First-principles data

## the reaction Ru(cymene)(chd)* → Ru(cyclo[CH2CHCHCHCHCH])(cymene)* + H* on Ru(10-15) precovered with 5.9 CO per nm², 1.69 nm² cell, chd: 1,3-cyclohexadiene, cymene: p-cymene
optB88-vdW//rev-vdW-DF2 results
remark: the same calculation in rev-vdW-DF2 missed its lab check on clean surfaces' barriers; the barrier may be too high, as the path starts above the reactants' lowest state; any barrier to entering the layer is left out
energy of the transition state relative to the gas-phase reactant: -3.61 eV

## loss of one H atom from adsorbed N2H4 to the Mo(110) surface, leaving NH2NH* and H*, at an iodine precoverage of 6.2 atoms per nm², cell cross-section 1.12 nm^2
RPBE//rev-vdW-DF2 results
remark: any barrier to entering the layer is left out
energy of the transition state relative to the gas-phase reactant: 0.86 eV

## N2O* decomposition to N2* and O* on the (111) face of iridium carrying 3.1 acetylacetonate groups per square nanometer, 1.61 nm² cell, acac: acetylacetonate
rev-vdW-DF2 results
remark: this method missed its lab check on clean surfaces' barriers; the layer has a lower arrangement that the search missed; the search may have missed a lower arrangement of the layer
energy of the transition state relative to the gas-phase reactant: -0.87 eV

## the reaction Rh(acac)(cod)* → Rh(cyclo[CH2CH2CHCHCH2CHCHCH])(acac)* + H* on Rh(211) precovered with 11.2 H per nm², 1.78 nm² cell, acac: acetylacetonate, cod: 1,5-cyclooctadiene
RPBE//rev-vdW-DF2 results
remark: any barrier to entering the layer is left out
energy of the transition state relative to the gas-phase reactant: 2.05 eV

## SiH3N(CH3)2* → SiH2N(CH3)2* + H* on CoSi(100) (Co/Si-terminated) with 2.6 nm⁻² of preadsorbed acetylacetonate, 1.56 nm² cell, acac: acetylacetonate
RPBE//rev-vdW-DF2 results
remark: any barrier to entering the layer is left out
energy of the transition state relative to the gas-phase reactant: 1.10 eV

## reaction MoH2Cp2* → MoH2(Cp)* + (Cp)* on Si-terminated tetragonal MoSi2(112) precovered with 19.4 Mo per nm², cell cross-section 1.65 nm^2
optB88-vdW//rev-vdW-DF2 results
remark: the same calculation in rev-vdW-DF2 missed its lab check on clean surfaces' barriers; the surface itself rearranges; DFT didn't follow the whole path
energy of the transition state relative to the gas-phase reactant: -3.83 eV

## reaction RuCl2(CO)3* → RuCl2(CO)2* + CO* on Al-terminated RuAl(100) whose surface already holds 1.9 CH3CH(CH2)CH3 per nm², cell cross-section 1.07 nm^2
rev-vdW-DF2 results
remark: this method missed its lab check on clean surfaces' barriers
energy of the transition state relative to the gas-phase reactant: -3.60 eV
energy of the transition state less that on the clean surface, both relative to the gas: 0.13 eV

## the reaction SiCl2I2* → SiCl2I* + I* on Ni/Si-terminated NiSi(010) (axes b < a < c)
RPBE//rev-vdW-DF2 results
energy of the transition state relative to the gas-phase reactant: 0.55 eV

## the reaction SiH3CH3* → CH3* + SiH3* on Si-terminated C54-TiSi2(111) precovered with 17.6 Ti per nm², 1.36 nm² cell
rev-vdW-DF2 results
remark: this method missed its lab check on clean surfaces' barriers; the barrier may be far too high, as the path may not begin at the reactant's lowest pose; the program warned about an electronic state; the path may rise further; only an estimate, as no saddle converged; further bonds break past the saddle
energy of the transition state relative to the gas-phase reactant: -0.49 eV

## reaction Si2Cl6* → 2 SiCl3* on Si-terminated IrSi(011) (axes b < a < c) precovered with 19.1 Ir per nm², cell cross-section 1.57 nm^2
optB88-vdW//rev-vdW-DF2 results
remark: the same calculation in rev-vdW-DF2 missed its lab check on clean surfaces' barriers; DFT didn't follow the whole path; the saddle is mainly another motion than the bond's breaking
energy of the transition state relative to the gas-phase reactant: -0.28 eV

## the reaction CO2* → CO* + O* on Si-terminated Mo3Si(110) precovered with 3.0 CO per nm², 1.35 nm² cell
RPBE//rev-vdW-DF2 results
remark: any barrier to entering the layer is left out
energy of the transition state relative to the gas-phase reactant: 0.58 eV